{"formula": "Ti2KCsO12I2", "sg": "C2", "xc": "DFT-PBEsol", "mixing enthalpy with respect to P312 CsTiO6I and P312 KTiO6I [meV/atom]": 8.016}